Simulation summary

* gas-phase dissociative electron attachment e⁻ + ScCl2(OEt) → ScCl(OEt) + Cl⁻: r²SCAN-D4//ωB97X-D3(BJ) (remark: not checked against measurements) thermodynamic threshold (T = 0 K) 1.72 eV
* gas-phase dissociative electron attachment e⁻ + CuCp(CNMe) → Cu(CNMe) + Cp⁻, CNMe: methyl isocyanide: PBE0-D3(BJ)//ωB97X-D3(BJ) (remark: not checked against measurements) thermodynamic threshold (T = 0 K) 1.93 eV
* gas-phase dissociative ionization e⁻ + HfCl2(OtBu) → HfCl2 + OtBu⁺ (rearranged) + 2 e⁻: ωB97M-V//ωB97X-D3(BJ) (remark: not checked against measurements) thermodynamic threshold (T = 0 K) 11.07 eV
* SnH<sub>2</sub>Cl⁻ + Cl dissociation channel of electron attachment to an isolated SnH<sub>2</sub>Cl<sub>2</sub> molecule: r²SCAN-D4//ωB97X-D3(BJ) (remark: not checked against measurements) thermodynamic threshold (T = 0 K) 1.36 eV
* gas-phase dissociative electron attachment e⁻ + Zn(OtBu) → Zn + OtBu⁻: r²SCAN-D4//ωB97X-D3(BJ) (remark: not checked against measurements) thermodynamic threshold (T = 0 K) -0.33 eV
* the gas-phase dissociative ionization e⁻ + SnH2(C2H4) → SnH(C2H4) + H⁺ + 2 e⁻: ωB97M-V//ωB97X-D3(BJ) (remark: not checked against measurements) thermodynamic threshold (T = 0 K) 16.06 eV
* the gas-phase dissociative ionization e⁻ + MoBr(CO) → Mo(CO)⁺ + Br + 2 e⁻: PBE0-D3(BJ)//ωB97X-D3(BJ) (remark: not checked against measurements) thermodynamic threshold (T = 0 K) 10.64 eV
* the gas-phase dissociative ionization e⁻ + NiOI → NiO⁺ + I + 2 e⁻: ωB97M-V//ωB97X-D3(BJ) (remark: not checked against measurements) thermodynamic threshold (T = 0 K) 11.35 eV
* gas-phase ion-pair formation e⁻ + InMe(iBu) → InMe⁻ + iBu⁺ (rearranged) + e⁻: ωB97M-V//ωB97X-D3(BJ) (remark: not checked against measurements) thermodynamic threshold (T = 0 K) 7.23 eV
* Cl-atom loss on electron ionization of gaseous HfCl<sub>4</sub>(C<sub>2</sub>H<sub>4</sub>) (products: HfCl<sub>3</sub>(C<sub>2</sub>H<sub>4</sub>)⁺ + Cl + 2 e⁻): ωB97M-V//ωB97X-D3(BJ) (remark: not checked against measurements) thermodynamic threshold (T = 0 K) 11.26 eV
* the gas-phase dissociative ionization e⁻ + RhF6 → RhF5⁺ + F + 2 e⁻: PBE0-D3(BJ)//ωB97X-D3(BJ) (remark: not checked against measurements) thermodynamic threshold (T = 0 K) 14.52 eV
* the gas-phase dissociative ionization e⁻ + InH2(OH) → InH(OH) + H⁺ + 2 e⁻: ωB97M-V//ωB97X-D3(BJ) (remark: not checked against measurements) thermodynamic threshold (T = 0 K) 16.42 eV
* dissociative electron capture by gaseous BOBr to give BBr + O⁻: PBE0-D3(BJ)//ωB97X-D3(BJ) (remark: not checked against measurements) thermodynamic threshold (T = 0 K) 6.96 eV
* gas-phase dissociative electron attachment e⁻ + SnMe(OMe) → SnMe⁻ + OCH3: PBE0-D3(BJ)//ωB97X-D3(BJ) (remark: not checked against measurements) thermodynamic threshold (T = 0 K) 2.25 eV
* gas-phase dissociative electron attachment e⁻ + AlCl(NEtMe) → AlCl⁻ + NEtMe: CCSD(T)//ωB97X-D3(BJ) (remark: not checked against measurements) thermodynamic threshold (T = 0 K) 1.75 eV
* gas-phase dissociative ionization e⁻ + InH2(hmds) → InH2 + hmds⁺ (rearranged) + 2 e⁻, hmds: bis(trimethylsilyl)amido: r²SCAN-D4//ωB97X-D3(BJ) (remark: not checked against measurements) thermodynamic threshold (T = 0 K) 9.03 eV
* gas-phase dissociative electron capture by [AlH<sub>3</sub>(py)] producing [AlH<sub>3</sub>]⁻ and neutral pyridine, py: pyridine: PBE0-D3(BJ)//ωB97X-D3(BJ) (remark: not checked against measurements) thermodynamic threshold (T = 0 K) 0.79 eV
* gas-phase ion-pair formation e⁻ + MgEt(OH) → Mg(OH)⁻ + C2H5⁺ + e⁻: PBE0-D3(BJ)//ωB97X-D3(BJ) (remark: not checked against measurements) thermodynamic threshold (T = 0 K) 9.31 eV
* NCO⁺ + Si(NCO) + 2e⁻ fragmentation channel of gas-phase Si(NCO)<sub>2</sub> under electron impact: ωB97M-V//ωB97X-D3(BJ) (remark: not checked against measurements) thermodynamic threshold (T = 0 K) 16.45 eV
* Cl⁺ fragment ion production via e⁻ + SF<sub>2</sub>Cl → SF<sub>2</sub> + Cl⁺ + 2e⁻ in the gas phase: CCSD(T)//ωB97X-D3(BJ) (remark: not checked against measurements) thermodynamic threshold (T = 0 K) 13.85 eV
* CO⁺ + W(CO)<sub>4</sub>(NH<sub>3</sub>) + 2e⁻ fragmentation channel of gas-phase W(CO)<sub>5</sub>(NH<sub>3</sub>) under electron impact: B2GP-PLYP-D3(BJ)//ωB97X-D3(BJ) (remark: not checked against measurements) thermodynamic threshold (T = 0 K) 15.91 eV
* gas-phase dissociative ionization e⁻ + IrMe(CO)2 → Ir(CO)2⁺ + CH3 + 2 e⁻: CCSD(T)//ωB97X-D3(BJ) (remark: not checked against measurements; a ground state's spin is unsure) thermodynamic threshold (T = 0 K) 10.80 eV
* the gas-phase dissociative electron attachment e⁻ + Sn(OMe) → Sn + OCH3⁻: ωB97M-V//ωB97X-D3(BJ) (remark: not checked against measurements; an atom's spin-orbit lowering may be too small) thermodynamic threshold (T = 0 K) 1.62 eV
* gas-phase ion-pair formation e⁻ + SnCl2(NCMe) → SnCl(NCMe)⁺ + Cl⁻ + e⁻, NCMe: acetonitrile: ωB97M-V//ωB97X-D3(BJ) (remark: not checked against measurements) thermodynamic threshold (T = 0 K) 6.39 eV
* the gas-phase dissociative electron attachment e⁻ + PHMe → PMe⁻ + H: CCSD(T)//ωB97X-D3(BJ) (remark: not checked against measurements) thermodynamic threshold (T = 0 K) 2.57 eV
* gas-phase dissociative ionization e⁻ + Si(NEt2)(OMe)2 → Si(OMe)2 + NEt2⁺ (rearranged) + 2 e⁻: r²SCAN-D4//ωB97X-D3(BJ) (remark: not checked against measurements) thermodynamic threshold (T = 0 K) 7.21 eV
* gas-phase dissociative ionization e⁻ + Ti(OiPr)3 → Ti(OiPr)2⁺ + OiPr + 2 e⁻: PBE0-D3(BJ)//ωB97X-D3(BJ) (remark: not checked against measurements) thermodynamic threshold (T = 0 K) 10.70 eV
* gas-phase dissociative ionization e⁻ + Ni(EtCp)F → NiF⁺ + EtCp + 2 e⁻: PBE0-D3(BJ)//ωB97X-D3(BJ) (remark: not checked against measurements) thermodynamic threshold (T = 0 K) 12.75 eV
* gas-phase ion-pair formation e⁻ + MoEtCl3 → MoCl3⁻ + C2H5⁺ + e⁻: PBE0-D3(BJ)//ωB97X-D3(BJ) (remark: not checked against measurements) thermodynamic threshold (T = 0 K) 7.94 eV
* the gas-phase ion-pair formation e⁻ + WCl3(OH) → WCl3⁺ + OH⁻ + e⁻: PBE0-D3(BJ)//ωB97X-D3(BJ) (remark: not checked against measurements; a ground state's spin is unsure) thermodynamic threshold (T = 0 K) 10.73 eV
* gas-phase ion-pair dissociation e⁻ + SiOF<sub>2</sub> → SiF<sub>2</sub>⁺ + O⁻ + e⁻: B2GP-PLYP-D3(BJ)//ωB97X-D3(BJ) (remark: not checked against measurements) thermodynamic threshold (T = 0 K) 14.49 eV
* gas-phase dissociative ionization e⁻ + ZrF4(SMe2) → ZrF4 + Me2S⁺ + 2 e⁻: B2GP-PLYP-D3(BJ)//ωB97X-D3(BJ) (remark: not checked against measurements) thermodynamic threshold (T = 0 K) 9.33 eV